DFT results

* cubic yttrium(III) oxide, N–vacancy complex (N_O–V_Y), charge -3, spin 1/2, on the Y site with 6 O at a mean 2.28 Å, about C1 symmetry, nucleus: O with 4 Y at 2.22 to 2.38 Å, 2.89 Å from the atom with the most spin: HSE06 isotropic hyperfine parameter a for ¹⁷O -5.41 MHz, A_dip(¹⁷O) (A∥ = A_iso + 2A_dip) -3.27 MHz, electric quadrupole interaction constant eQV_zz/h of O-17 -0.97 MHz, asymmetry parameter η 0.53, Voronoi spin population of the atom 0.020 electrons, local s-channel spin population (PAW-sphere projection) 0.001 electrons
* beta-gallia in C2/m, Au substitutional on Ga, charge -1, spin 1/2, on the Ga site with 6 O at a mean 2.00 Å, about C1 symmetry, nucleus: O with 2 Ga at 1.81 to 1.91 Å and 1 Au at 2.15 Å, 2.15 Å from the atom with the most spin: DD-PBE0 on HSE06 geometries isotropic hyperfine parameter a for ¹⁷O -66.9 MHz, A_dip(¹⁷O) (A∥ = A_iso + 2A_dip) -21.2 MHz, electric quadrupole interaction constant eQV_zz/h of O-17 5.35 MHz, Voronoi spin population of the atom 0.123 electrons
* alpha-aluminium oxide in R3̄c, La–O complex (La_Al–Oᵢ), charge +2, spin 1, about C1 symmetry, nucleus: O with 3 Al at 1.88 to 2.01 Å and 1 O at 2.10 Å, with the most spin: HSE06 isotropic hyperfine parameter a for ¹⁷O -29.7 MHz, A_dip(¹⁷O) (A∥ = A_iso + 2A_dip) -46.6 MHz, electric quadrupole interaction constant eQV_zz/h of O-17 -9.47 MHz, asymmetry parameter η 0.35, Voronoi spin population of the atom 0.569 electrons, local s-channel spin population (PAW-sphere projection) 0.011 electrons
* anatase titanium(IV) oxide in I4₁/amd, Co substitutional on Ti, charge -2, spin 3/2, about C2 symmetry, nucleus: O with 2 Ti at 1.83 to 1.91 Å and 1 Co at 2.03 Å, 2.03 Å from the atom with the most spin, mean of 2 alike: PBEsol on HSE06 geometries (remark: another electronic state than HSE06's) isotropic hyperfine parameter a for ¹⁷O -16.4 MHz, A_dip(¹⁷O) (A∥ = A_iso + 2A_dip) -2.30 MHz, electric quadrupole interaction constant eQV_zz/h of O-17 -1.35 MHz, Voronoi spin population of the atom 0.053 electrons
* HfO2 in Pca21, Zr on Hf's site next to interstitial O, charge -1, spin 1/2, about C1 symmetry, nucleus: O with 3 Hf at 2.05 to 2.15 Å, 2.48 Å from the atom with the most spin: PBEsol on HSE06 geometries (remark: this charge is never the stable one; the electron may be partly the host's own) isotropic hyperfine parameter a for ¹⁷O -4.61 MHz, A_dip(¹⁷O) (A∥ = A_iso + 2A_dip) -7.01 MHz, electric quadrupole interaction constant eQV_zz/h of O-17 1.53 MHz, Voronoi spin population of the atom 0.042 electrons
* antiferrodistortive strontium titanium oxide, Al–F complex (Al_Ti–F_O), charge +1, spin 1/2, on the O site with 4 Sr and 2 Ti at a mean 2.49 Å, about C1 symmetry, nucleus: O with 1 Al at 1.87 Å, 1 Ti at 2.18 Å and 3 Sr at 2.72 to 2.82 Å, with the most spin, mean of 2 alike: PBEsol on HSE06 geometries (remark: some of the distortion may be the host's own) isotropic hyperfine parameter a for ¹⁷O -22.1 MHz, A_dip(¹⁷O) (A∥ = A_iso + 2A_dip) -53.6 MHz, electric quadrupole interaction constant eQV_zz/h of O-17 -5.38 MHz, Voronoi spin population of the atom 0.356 electrons
* monoclinic ZrO2 in P21/c, Sc on Zr's site next to Ti on Zr's site, charge 0, spin 1/2, about C1 symmetry, nucleus: O with 3 Zr at 2.04 to 2.18 Å, 2.9 Å from the atom with the most spin: PBEsol on HSE06 geometries (remark: a lower, rearranged state exists) isotropic hyperfine parameter a for ¹⁷O -2.58 MHz, A_dip(¹⁷O) (A∥ = A_iso + 2A_dip) -7.29 MHz, electric quadrupole interaction constant eQV_zz/h of O-17 -0.93 MHz, Voronoi spin population of the atom 0.046 electrons
* hafnium(IV) silicate in I4₁/amd, Al–Y complex (Al_Si–Y_Hf), charge -1, spin 1/2, about Cs symmetry, nucleus: O with 1 Si at 1.63 Å and 2 Hf at 2.11 to 2.29 Å, 2.73 Å from the atom with the most spin, mean of 2 alike: r²SCAN on HSE06 geometries (remark: in a test radical the isotropic part was over 25% off the all-electron value) isotropic hyperfine parameter a for ¹⁷O -7.55 MHz, A_dip(¹⁷O) (A∥ = A_iso + 2A_dip) -7.50 MHz
* alpha-quartz SiO2 in P3221, Hf on Si's site next to S on O's site, charge +3, spin 1/2, about C1 symmetry, nucleus: O with 2 Si at 1.59 to 1.64 Å, 3.89 Å from the atom with the most spin: r²SCAN on HSE06 geometries (remark: in a test radical the isotropic part was over 25% off the all-electron value) isotropic hyperfine parameter a for ¹⁷O -3.93 MHz, A_dip(¹⁷O) (A∥ = A_iso + 2A_dip) -0.86 MHz
* ordered Hf₀.₅Zr₀.₅O₂ in Pc, Mg–Sr complex (Mg_Hf–Sr_Hf), polar orthorhombic phase, Hf and Zr in alternate (001) planes, charge -1, spin 1/2, about C1 symmetry, nucleus: O with 1 Hf at 2.09 Å, 2 Zr at 2.10 to 2.20 Å and 1 Mg at 2.31 Å, 2.85 Å from the atom with the most spin: DD-PBE0 on HSE06 geometries (remark: this charge is never the stable one) isotropic hyperfine parameter a for ¹⁷O -5.75 MHz, A_dip(¹⁷O) (A∥ = A_iso + 2A_dip) -2.83 MHz, electric quadrupole interaction constant eQV_zz/h of O-17 -1.08 MHz, Voronoi spin population of the atom 0.015 electrons
* rutile SnO2 in P42/mnm, Co on Sn's site, charge +1, spin 1, about C2v symmetry, nucleus: O with 1 Co at 1.81 Å and 2 Sn at 2.13 Å, 1.81 Å from the atom with the most spin: r²SCAN on HSE06 geometries (remark: the ground state is unsure; in a test radical the isotropic part was over 25% off the all-electron value) isotropic hyperfine parameter a for ¹⁷O -4.18 MHz, A_dip(¹⁷O) (A∥ = A_iso + 2A_dip) -10.9 MHz
* magnesium monoxide, B–vacancy complex (B_Mg–V_O), charge 0, spin 1/2, about Cs symmetry, nucleus: O with 5 Mg at 1.98 to 2.06 Å, 2.75 Å from the atom with the most spin: PBEsol on HSE06 geometries isotropic hyperfine parameter a for ¹⁷O -15.2 MHz, A_dip(¹⁷O) (A∥ = A_iso + 2A_dip) -2.48 MHz, electric quadrupole interaction constant eQV_zz/h of O-17 1.16 MHz, Voronoi spin population of the atom 0.021 electrons
* hexagonal lanthanum(III) oxide, Y–Zr complex (Y_La–Zr_La), charge 0, spin 1/2, about Cs symmetry, nucleus: O with 1 Zr at 2.12 Å, 1 Y at 2.25 Å and 2 La at 2.43 Å, 2.12 Å from the atom with the most spin: PBEsol on HSE06 geometries (remark: this charge is never the stable one) isotropic hyperfine parameter a for ¹⁷O -1.33 MHz, A_dip(¹⁷O) (A∥ = A_iso + 2A_dip) -3.89 MHz, electric quadrupole interaction constant eQV_zz/h of O-17 -0.49 MHz, Voronoi spin population of the atom 0.057 electrons
* zircon-type ZrSiO₄, N substitutional on O, charge +3, spin 1, about C1 symmetry, nucleus: O with 1 N at 1.29 Å, 1 Si at 1.77 Å and 1 Zr at 2.71 Å, 1.29 Å from the atom with the most spin: HSE06 (remark: this charge is never the stable one; a lower, rearranged state exists) isotropic hyperfine parameter a for ¹⁷O -18.0 MHz, A_dip(¹⁷O) (A∥ = A_iso + 2A_dip) 13.9 MHz, electric quadrupole interaction constant eQV_zz/h of O-17 -9.77 MHz, asymmetry parameter η 0.47, Voronoi spin population of the atom 0.302 electrons, local s-channel spin population (PAW-sphere projection) 0.005 electrons